Crystal; Symmetry; Case; Functional; Remark; Result
NaScAsH; P6₃mc; -; DFT (PBEsol); -; "theoretical density 3.131 g/cm³; mean nearest-neighbour (NN) spacing 2.362 Å; a 4.491 Å; unit-cell edge length c 8.739 Å; average distance from the Sc site to the atoms in its nearest-neighbour shell 2.109 Å"
Ti3NbCN2; Imm2; -; PET-OMat-S (machine-learned potential); without LO-TO splitting; highest Γ-point phonon frequency 668 1/cm
CaMgMo₂N₆; P1; under biaxial strain of -2% in the (010) plane; r2SCAN meta-GGA; -; V/N 13.7 A^3/atom
MoPd₁₂; Im3̄; -; r2SCAN meta-GGA; -; K_0 174 GPa